Task: estimate the LAK with a full core hole on r²SCAN geometries result for an O atom (neighbours Ga at 1.85 Å (which has 4 O), Ga at 1.91 Å (5 O), Ga at 1.92 Å (4 O)) in amorphous InGaZnO4 of low density (5.24 g/cm³) (defect-free, quenched sample 2, 1 eV broadening, energy scale calibrated to ZnO's measured peak) (remark: such values missed their lab check; a learned potential made the glass).
Answer: X-ray absorption onset E_onset at the O K edge (0.25 Mb criterion) 533.05 eV, E_centroid (O K-edge XAS, 528–548 eV) 538.81 eV, energy of the 1st of 4 peaks in the oxygen K-edge X-ray absorption spectrum 534.8 eV, absorption peak position E_peak at the O K edge (peak 2 of 4) 536.9 eV, energy of the 3rd of 4 absorption maxima at the oxygen K edge 543.2 eV and photon energy of the 4th of 4 absorption maxima at the oxygen K edge 546.2 eV